First-principles data

[r2SCAN+rVV10] C6H12N6O8Pt in No. 14: E_coh with spin-orbit coupling = 4.65 eV atom⁻¹
[r2SCAN] alpha-RbYW2O8: E_coh with spin-orbit coupling = 6.33 eV atom⁻¹
[r2SCAN] Ta(PO4)2 in Pnma: E_coh with spin-orbit coupling = 5.72 eV atom⁻¹
[r2SCAN] Na2PtF6 in P321: E_coh with spin-orbit coupling = 3.72 eV atom⁻¹
[r2SCAN] ScTaNbO6 in P42nm: E_coh with spin-orbit coupling = 7.07 eV atom⁻¹
[r2SCAN] Y11Ta5O28 in No. 6: E_coh with spin-orbit coupling = 7.30 eV atom⁻¹
[r2SCAN] Lu3TaO7 in No. 63: E_coh with spin-orbit coupling = 7.26 eV atom⁻¹
[r2SCAN] Li7OsO6 in No. 1: E_coh with spin-orbit coupling = 4.44 eV atom⁻¹
[r2SCAN+rVV10] KOsCl6 in R-3: E_coh with spin-orbit coupling = 3.24 eV atom⁻¹
[r2SCAN+rVV10] K5CaTaP4 in Cc: E_coh with spin-orbit coupling = 3.39 eV atom⁻¹
[r2SCAN+rVV10] platinum(IV) sulfide in No. 14: E_coh with spin-orbit coupling = 4.25 eV atom⁻¹; vs expt.: PtS2 (P-3m1): cohesive energy = 4.25 eV per atom (heats of formation)
[r2SCAN] K2Li3IrO6 in No. 12: E_coh with spin-orbit coupling = 3.97 eV atom⁻¹
[r2SCAN] RbK2IrH6 in No. 225: E_coh with spin-orbit coupling = 2.73 eV atom⁻¹
[r2SCAN+rVV10] C8H11ClOPtS in P-1: E_coh with spin-orbit coupling = 4.51 eV atom⁻¹
[r2SCAN] Ca2LaIrO6 in P21/c: E_coh with spin-orbit coupling = 5.67 eV atom⁻¹